DFT results

HSE06 hybrid DFT gives interstitial oxygen close to the interface between SiO$_2$ and GaN(1-100) (5.4 Å into the GaN from interface 1, bonded to 4 Ga at charge +2, bonded to 1 Ga + 1 N at charge 0) (remark: one site in one model; includes a wider rearrangement of the stack; the defect moves or rebonds away from this site; this method missed its lab check; includes rebonding) a vertical CTL from q = +2 to q = +1 with respect to the GaN VBM of 2.18 eV, a structural relaxation energy after vertical charging, q = +2 to q = +1 of 0.97 eV, a vertical CTL from q = +1 to q = +2 with respect to the GaN VBM of 0.10 eV, a structural relaxation energy after vertical charging, q = +1 to q = +2 of 1.11 eV and a configuration-coordinate difference ΔQ between the +2 and +1 charge states of 3.0 amu^½ Å.